First-principles data

Q: What does HSE06 hybrid DFT give for BaLaFeO4 (barium lanthanum iron oxide) (I4mm)?
A: The highest spin magnetic moment among all atomic sites is 4.087 Bohr magnetons.

Q: What does r2SCAN meta-GGA give for FeTi2Si2 (iron titanium silicide) (C2/m)?
A: The unit cell dimension a is 9.317 Å, the cell length b is 3.769 Å, the unit-cell parameter c is 8.914 Å, the calculated density is 4.988 g/cm³, the mean NN distance is 2.361 Å and the lattice angle β of the conventional cell is 117.9 deg.

Task: estimate the DFT-LDA result for the (11-20) surface plane of Al2SrGe2O8 (P-3) (8.0 Å film).
Answer: CBM depth below vacuum 4.0 eV

Q: What does r2SCAN meta-GGA give for a neutral iridium vacancy defect (Vac_Ir) (site 2 of 3) in FeIr5 intermetallic (Cmmm) (48-atom cell)?
A: The D(E) averaged from about 0.4 eV below to about 0.4 eV above EF is 0.938 states/eV per atom, the spin polarization around the Fermi energy is 2.10 %, the net magnetic moment of the simulation cell (spin only) is 0.975 Bohr magnetons and the highest spin magnetic moment among all atomic sites is 3.312 Bohr magnetons.

Q: What does r2SCAN meta-GGA give for neutral antisite platinum on the hafnium sublattice (Pt_Hf) in Hf2MoPt intermetallic (P4/mmm) (32-atom cell)?
A: The D(E) averaged from about 0.4 eV below to about 0.4 eV above EF is 0.670 states/eV per atom.

Q: What does r2SCAN meta-GGA give for a lead-on-aluminum substitution (Pb_Al) in AlB2As3 (I-4m2) (1 in 9)?
A: The unit cell dimension a is 3.568 Å, the unit-cell parameter c is 15.80 Å, the doped-site bond distance d_avg, averaged over the 4 nearest neighbours is 2.608 Å and the per-atom volume change ΔV/V0 is 1.368 %.

Q: What does HISS give for the (110) surface plane of CaY2Ru intermetallic (P4/mmm) (9.6 Å film)?
A: The E_vac − EF is 3.1 eV.

Task: estimate the r2SCAN-L result for Ir2LaB2C (I4/mmm) (remark: doubtful: it includes the strain energy of another functional's geometry).
Answer: ΔHf -0.6 eV/atom

Task: estimate the HSE06 hybrid DFT result for an iridium-on-germanium substitution (Ir_Ge) in scheelite HfGeO4 (25% Ir).
Answer: theoretical largest energy gap near the Fermi level 1.909 eV, theoretical electronic gap between occupied and empty levels 1.909 eV, net magnetic moment of the simulation cell (spin only) 1 Bohr magnetons and highest spin magnetic moment among all atomic sites 0.555 Bohr magnetons

Q: What does DFT-LDA give for D019 WIr3 (P63/mmc)?
A: The D(E) averaged from about 0.4 eV below to about 0.4 eV above EF is 0.579 states/eV per atom.

Q: What does DFT (PBEsol) give for V substituting for Nb (12-fold site) in Be2Nb3 (P4/mbm) (1 in 18)?
A: The D(E) averaged from about 0.4 eV below to about 0.4 eV above EF is 0.915 states/eV per atom.

Task: estimate the r2SCAN meta-GGA result for B substituting for O in hexagonal ZrO (P-62m) (1 in 18).
Answer: unit cell dimension a 5.335 Å, unit-cell parameter c 3.163 Å, doped-site bond distance d_avg, averaged over the 5 nearest neighbours 2.275 Å and per-atom volume change ΔV/V0 1.341 %